Computed values

Q: What does DFT (r2SCAN) give for β-lutetium pyrosilicate?
A: The formation energy from the elements is -3.5 eV per atom.

Task: estimate the DFT (r2SCAN) result for BaCu₆La₉N₁₂Sr₂ (Amm2).
Answer: formation energy from the elements -1.0 eV per atom

Task: estimate the DFT (r2SCAN) result for Hf₃SeSi₄ (I4̄m2).
Answer: formation energy from the elements -0.8 eV per atom

Task: estimate the DFT (r2SCAN) result for the iron boride Fe₅B₆ (Cmmm).
Answer: formation energy from the elements -0.2 eV per atom

Q: What does DFT (r2SCAN) give for the magnesium cadmium beryllium sulfide MgCdBe₂S₄ (P2₁)?
A: The formation energy from the elements is -1.2 eV per atom.

Task: estimate the HSE06+D3 result for Al₃BC₃ (P6₃/mmc).
Answer: formation energy from the elements -0.1 eV per atom

Task: estimate the DFT (r2SCAN) result for Ga₄In₂Mg₅O₂₄P₄ (C2/m).
Answer: formation energy from the elements -2.4 eV per atom

Q: What does DFT (r2SCAN) give for the scandium titanium nitride Sc₂TiN₃ (P4/nmm)?
A: The formation energy from the elements is -2.1 eV per atom.